DFT results

Formula	Symmetry	System	Functional	Remark	Result
ZnSnSb2	I-42d, #122	vanadium incorporated on the Sn sublattice, doped with 25% vanadium	Hartree-Fock	doubtful: the moment doesn't fit the electron count, so bands are partly filled on this k-mesh	net spin moment of the cell 1.5 μB; largest spin moment on one atom 2.149 μB
RuCo2Ni3Al6	P2/m	In substituting for Al (site 2 of 3), 8.33% In	r²SCAN	doubtful	net spin moment of the cell 2.254 μB
BaWO4	C2/c	P substituting for O, 1 in 16	GGA-PBEsol	-	net spin moment of the cell 1 μB; largest spin moment on one atom 0.372 μB
YBiO3	R3c, #161	Br incorporated on the O sublattice, doped with 8.33% bromine	PBE0	doubtful	net spin moment of the cell 0.250 μB; largest spin moment on one atom 0.108 μB
KLa2TaO6	R3	Ti substituting for Ta, 1 in 4	optB88-vdW	-	net spin moment of the cell 1 μB; largest spin moment on one atom 0.264 μB
stannite Cu2HgSiTe4	I-42m, #121	Nb incorporated on the Hg sublattice, 1 in every 5 substituted	HSE	doubtful: a missing or small moment may come from starting with too little spin, or none	net spin moment of the cell 1 μB; largest spin moment on one atom 1.336 μB
M-type GdTaO4	C2/c, #15	Ir incorporated on the Ta sublattice, 1 in every 4 substituted	PBEsol+SOC	doubtful	net spin moment of the cell 26.66 μB; largest spin moment on one atom 6.735 μB; largest orbital moment on one atom, in size 0.160 μB
K2FeO6I	Fm-3m, #225	neutral Fe on the I site, supercell size: 40 atoms	r2SCAN+rVV10	not the ground state	net spin moment of the cell 25 μB; largest spin moment on one atom 4.045 μB
In4P3Sb	P1, #1	Pb incorporated on the In sublattice (site 1 of 8), 1 in every 16 substituted	HSE	doubtful	net spin moment of the cell 0.000 μB; largest spin moment on one atom 0.000 μB
K2NaFeO3	Cmme, #67	F incorporated on the O sublattice (next to 1 Fe), 1 in every 12 substituted	optB88-vdW	-	net spin moment of the cell 1 μB; largest spin moment on one atom 3.663 μB
Ga8Te4Se3S	P1	Pb substituting for Ga (site 3 of 8), 1 in 16	DFT-LDA	doubtful: the moment doesn't fit the electron count, so bands are partly filled on this k-mesh	net spin moment of the cell 0.556 μB; largest spin moment on one atom 0.146 μB
Sc2GaAlN4	Pm	neutral Sc vacancy (site 1 of 2), 32-atom cell	r²SCAN	-	net spin moment of the cell 3 μB; largest spin moment on one atom 0.660 μB
Na2MoO4	Fddd	Nb substituting for Mo, 1 in 4	DFT-LDA	-	net spin moment of the cell 1 μB; largest spin moment on one atom 0.182 μB
ScMn6GaGe5	P-6m2, #187	neutral Ge monovacancy (site 1 of 4), supercell size: 39 atoms	HSE	doubtful	net spin moment of the cell 62.56 μB
In6AlP6Sb	R3m, #160	neutral P monovacancy (site 3 of 6), supercell size: 42 atoms	r²SCAN	doubtful	net spin moment of the cell 0.111 μB; largest spin moment on one atom 0.017 μB
Mo4SSe2Te5	Cm, #8	N incorporated on the Se sublattice (site 2 of 2), 1 in every 4 substituted	r2SCAN+rVV10	doubtful	net spin moment of the cell 0.125 μB; largest spin moment on one atom 0.025 μB
NiGa2O4	I41/amd, #141	Pb incorporated on the Ga sublattice, 1 in every 8 substituted	HSE	-	net spin moment of the cell 7.111 μB; largest spin moment on one atom 1.744 μB
HgGaAlS3Se	P1, #1	neutral Ga monovacancy, supercell size: 35 atoms	GGA-PBEsol	-	net spin moment of the cell 1 μB; largest spin moment on one atom 0.322 μB
CsMnAs	P4/nmm, #129	neutral Cs monovacancy, supercell size: 24 atoms	r²SCAN	-	net spin moment of the cell 0.000 μB; largest spin moment on one atom 4.134 μB
Zn3Ta2O8	C2/c, #15	B incorporated on the Zn sublattice (site 2 of 2), 1 in every 6 substituted	GGA-PBEsol	-	net spin moment of the cell 0.937 μB; largest spin moment on one atom 0.210 μB
ferroelectric LiNbO3	R3c	Cd substituting for Nb, 1 in 8	GGA-PBEsol	-	net spin moment of the cell 1 μB; largest spin moment on one atom 0.167 μB
KBa4Bi3O	I4/mcm	neutral Ba vacancy (site 2 of 2), 36-atom cell	r²SCAN	-	net spin moment of the cell 2 μB; largest spin moment on one atom 0.179 μB
rock-salt SrO	-	Ce incorporated on the Sr sublattice, 1 in every 16 substituted	r²SCAN	doubtful: the moment doesn't fit the electron count, so bands are partly filled on this k-mesh	net spin moment of the cell 1.777 μB; largest spin moment on one atom 0.911 μB
oxide argyrodite Li6PO5Br	-	neutral O self-interstitial, supercell size: 52 atoms	GGA-PBEsol	-	net spin moment of the cell 2 μB; largest spin moment on one atom 1.298 μB
Mg2VO3	Immm, #71	neutral vanadium monovacancy, supercell size: 48 atoms	HSE	-	net spin moment of the cell 1 μB; largest spin moment on one atom 2.347 μB
Na3Ca3AlSb4	P63mc, #186	Sc incorporated on the Ca sublattice, 1 in every 12 substituted	GGA-PBEsol	doubtful	net spin moment of the cell 0.500 μB; largest spin moment on one atom 0.197 μB
Cu2HgSiS4	Pmn21	Te substituting for Hg, 1 in 4	r2SCAN+rVV10	-	net spin moment of the cell 2 μB; largest spin moment on one atom 0.478 μB
Al7As5Sb2	R3m, #160	Sn incorporated on the Al sublattice (site 7 of 7), 1 in every 21 substituted	mTASK	doubtful	net spin moment of the cell 0.263 μB; largest spin moment on one atom 0.047 μB
chalcopyrite MgSiP2	-	Ir incorporated on the Mg sublattice, 1 in every 10 substituted	vdW-DF-cx	doubtful: the moment doesn't fit the electron count, so bands are partly filled on this k-mesh	net spin moment of the cell 0.549 μB; largest spin moment on one atom 0.191 μB
ZrCoCu4	F-43m, #216	neutral Co monovacancy, supercell size: 24 atoms	mTASK	doubtful	net spin moment of the cell 3.097 μB
Be2H3BO5	P1, #1	neutral H monovacancy (site 1 of 3), supercell size: 33 atoms	mTASK	-	net spin moment of the cell 0.998 μB; largest spin moment on one atom 0.578 μB
TiGeN2O	Cc, #9	Ga incorporated on the Ge sublattice, 1 in every 6 substituted	optPBE-vdW	doubtful: the moment doesn't fit the electron count, so bands are partly filled on this k-mesh	net spin moment of the cell 0.830 μB; largest spin moment on one atom 0.130 μB